First-principles data

Q: What does DFT-PBE give for neutral V_Fe in grattarolaite (Fe3PO7) (33-atom cell, from the pure elements) (remark: not the ground state; doubtful)?
A: The formation energy E_f is 4.30 eV.

Q: What does DFT (LDA) give for a neutral H interstitial in anatase TiO2 (I41/amd) (30-atom cell, O-rich) (remark: doubtful: it includes the strain energy of another functional's geometry)?
A: The formation energy E_f is -0.15 eV.

Task: estimate the PET-OMat-S (machine-learned potential) result for a neutral N vacancy (site 3 of 3) in HfZr2N3 (P-3m1) (36-atom cell, from the pure elements).
Answer: formation energy E_f 3.22 eV

Task: estimate the RPBE result for neutral S_Ge (next to 2 S and 1 Te) in Ge2STe (Cm, monoclinic) (36-atom cell, from the pure elements) (remark: doubtful: it includes the strain energy of another functional's geometry).
Answer: formation energy E_f 1.08 eV

Task: estimate the DFT-PBE result for neutral V_Si in B27 titanium monosilicide (32-atom cell, Ti-rich).
Answer: formation energy E_f 1.20 eV

Task: estimate the SCAN result for a neutral Zr-on-Hf antisite in HfZrO4 (P-4m2) (24-atom cell, from the pure elements) (remark: doubtful: it includes the strain energy of another functional's geometry).
Answer: formation energy E_f 0.10 eV

Q: What does RPBE give for a neutral N interstitial in Al3NO3 (R-3m) (28-atom cell, from the pure elements) (remark: doubtful: it includes the strain energy of another functional's geometry)?
A: The formation energy E_f is 6.41 eV.

Q: What does rVV10 give for a neutral Xe interstitial in SnSi13 (R3) (42-atom cell, Si-rich) (remark: doubtful: it includes the strain energy of another functional's geometry)?
A: The formation energy E_f is 7.49 eV.

Task: estimate the PET-OMat-S (machine-learned potential) result for neutral Te_S in TiSTe (P3m1, trigonal) (27-atom cell, from the pure elements) (remark: doubtful: it includes the strain energy of another functional's geometry).
Answer: formation energy E_f 1.45 eV

Task: estimate the DFT-PBEsol result for a neutral W-on-Zn antisite in ZnWO4 (P2/c) (24-atom cell, from the pure elements).
Answer: formation energy E_f 2.03 eV

Task: estimate the MACE-MPA-0 (machine-learned potential) result for a neutral Te vacancy (next to 3 Nb) in NbWTe4 (P-6m2) (24-atom cell, from the pure elements) (remark: doubtful: it includes the strain energy of another functional's geometry).
Answer: formation energy E_f 2.39 eV

Task: estimate the PET-MAD-S 1.6 (machine-learned potential) result for a neutral Al vacancy (next to 9 Al, 3 Os and 2 Ru) in OsRuAl4 (C2/m) (36-atom cell, from the pure elements).
Answer: formation energy E_f 2.11 eV

Q: What does PBE+D3(BJ) give for neutral V_Nb in NbTaS3Se (P3m1, trigonal) (24-atom cell, from the pure elements)?
A: The formation energy E_f is 5.94 eV.

Q: What does PET-MAD-S 1.6 (machine-learned potential) give for a neutral Hf vacancy (next to 3 Se and 3 Te) in HfTaSe3Te (Pm) (24-atom cell, from the pure elements) (remark: doubtful: it includes the strain energy of another functional's geometry)?
A: The formation energy E_f is 3.82 eV.

Q: What does DFT-PBEsol give for neutral Te_S (site 2 of 3) in Ge6S3Se2Te (P3m1, trigonal) (36-atom cell, from the pure elements)?
A: The formation energy E_f is 0.65 eV.

Task: estimate the r2SCAN+D3(BJ)-ATM result for neutral H_i in SnGe4 (C2/m, monoclinic) (30-atom cell, Ge-rich) (remark: doubtful: it includes the strain energy of another functional's geometry).
Answer: formation energy E_f 1.51 eV